Calculated properties

When CaZnP [C2/m] is calculated with HSE06, the calculated energy gap is 1.16 eV.

We ran HSE06 on Pb3Ga10GeO20 [C2/m, monoclinic] and found that its calculated energy gap is 4.34 eV.

When Ba2LuO3Br [P4/nmm, tetragonal] is calculated with HSE06, the calculated energy gap is 4.88 eV.

We ran r2SCAN+rVV10 on ordered Cs0.6Na0.4I [Immm, orthorhombic] and found that its calculated energy gap is 4.30 eV.

When UPt4Ge12 (Im-3) is measured, the band gap is 0 eV (filled skutterudite, a metal, no gap). When skutterudite UPt4Ge12 is calculated with r²SCAN, the calculated energy gap is 0.00 eV.

We ran HSE06 on FeNbMoO6 [P42nm, tetragonal] and found that its calculated energy gap is 1.39 eV.

When Hg3MoF6 [C2/m, monoclinic] is calculated with HSE06, the calculated energy gap is 0.00 eV.

We ran HSE06 on zinc-blende ZnPo and found that its calculated energy gap is 0.54 eV.

When CsCe2Cl6 [P-31m, trigonal] is calculated with r2SCAN+U, the calculated energy gap is 0.14 eV.

When Ba2AgCuTe2F2 [P-4m2, tetragonal] is calculated with HSE06, the calculated energy gap is 2.38 eV.

When AgCrO4 [C2/m, monoclinic] is calculated with HSE06, the calculated energy gap is 1.86 eV.

When Nd2ScRhO6 [P21/c, monoclinic] is calculated with HSE06 (remark: 4f levels left out), the calculated energy gap is 3.61 eV.